crystal, space group, theory, remark, "E_mix (ref. V₂OF₄ and V₂OH₄, both C2/c) [meV per atom]"
V₄O₂HF₇, "P1, No. 1", DFT-PBEsol, doubtful: the cell and its end members may not have kept one structure, 41.17